Calculated properties

crystal	case	theory	remark	result
SiOCH, modeled as methylated amorphous SiO2 with 2.8 Si-CH3 and 1.4 OH per nm²	reaction C4H12NSi* + NH3 → C4H14N2Si + H* at a full inhibitor layer of bis(dimethylamino)dimethylsilane (bound by SiMe2(NMe2)2 + H* → SiC4H12N* + C2H7N; 0.7 per nm²), cell footprint 1.45 nm², gas pressure set to 10 Pa	transition-state theory on ωB97M-V//r2SCAN+rVV10	r2SCAN+rVV10 missed its lab check on layers' densities and losses; one patch of a glass that a learned potential made; the slab may have a lower form	activation energy for reaction out of the adsorbed state from the Arrhenius equation at 250 °C 1.53 eV; log10 of the surface reaction rate constant relative to the adsorbed state, k in s⁻¹, T = 250 °C -5.2; base-10 logarithm of the reverse rate coefficient in s⁻¹ at 250 °C 3.1; Ea for desorption of the gaseous product (Arrhenius, 250 °C) 0.81 eV; log10 of the desorption rate constant of the gaseous product in s⁻¹ at 250 °C 10.9; decadic logarithm of the reaction probability per incident molecule at 250 °C -16.8
bare Ru(0001)	reaction [C4H9S]* + TiCl4 → Cl* + [C4H9S]TiCl3 at a full inhibitor layer of butanethiol (bound by BuSH → C4H9S* + ½ H2; 5.7 per nm²), 1.57 nm² cell, gas at 10 Pa	transition-state theory on optB88-vdW//r2SCAN+rVV10	not checked against measurements; from a constrained structure, not a true saddle; the top may be a constrained point on the way into the layer; with estimated vibrations	activation energy for reaction out of the adsorbed state from the Arrhenius equation at 250 °C 2.62 eV; log10 of the surface reaction rate constant relative to the adsorbed state, k in s⁻¹, T = 250 °C -13.2; decadic logarithm of the reaction probability per incident molecule at 250 °C -23.1